First-principles data

HSE06 hybrid DFT predicts that rhombohedral Ag6SeO6 (R-3) (+2% biaxial strain in the (11-20) plane) has a calculated band gap of 0.89 eV.
HSE06 hybrid DFT predicts that B6As5Sb (Cm) (+2% biaxial strain in the (001) plane) has a calculated band gap of 1.29 eV.
HSEsol gives monoclinic Fe2RuNi2Cu (C2) (spins up-up-down) a calculated band gap of 0.00 eV.
rev-vdW-DF2 predicts that trigonal NbMoSe4 (P-3m1) (-0.75% uniaxial strain along [11-20]) has a calculated band gap of 0.00 eV.
When GeS (orthorhombic distorted rocksalt, Pnma) at ambient pressure is measured, the band gap is 1.7 eV. rev-vdW-DF2 gives orthorhombic GeS (Imma) (at 3 GPa) a calculated band gap of 0.00 eV.
Experiment gives unstrained GeO2 (rutile, P42/mnm) a band gap of 4.68 eV. GW (G0W0@PBE) predicts that rutile GeO2 (P42/mnm) (+0.5% uniaxial strain along [100]) has a calculated band gap of 3.61 eV.
mBEEF gives orthorhombic CaPbSn2Te4 (Imma) (Imma order with 62% unlike pairs) a calculated band gap of 0.27 eV.
B1WC gives triclinic C14H16Cl2N2O6 (P-1) (at 4 GPa) a calculated band gap of 2.43 eV.
Measurements on Ta2O5 (phase not stated) find a band gap of 4.0 eV (n-type). DD-r2SCANH gives monoclinic Ta2O5 (C2/m) (+0.8% uniaxial strain along [001]) a calculated band gap of 5.98 eV.
HSE06 hybrid DFT gives rhombohedral In2Ga5P5Sb2 (R3m) (at 0.5 GPa) a calculated band gap of 0.39 eV.
DFT-LDA gives tetragonal SnHg3Se4 (I4/mmm) a calculated band gap of 0.00 eV.
GAM gives Y2Pt2Ga3 (C2/m) a calculated band gap of 0.00 eV.
PBEsol+SOC gives tetragonal Co3Al2Si (P4/mmm) (no spin) a calculated band gap of 0.00 eV.
HSE06 hybrid DFT gives rhombohedral GeSiC2 (R3m) (at 3 GPa) a calculated band gap of 0.00 eV.
HSEsol gives Co2NiPd2Al5 (P-1) a calculated band gap of 0.00 eV.
r2SCAN+rVV10 gives trigonal BaGe4O9 (P321) (+0.8% biaxial strain in the (11-20) plane) a calculated band gap of 4.00 eV.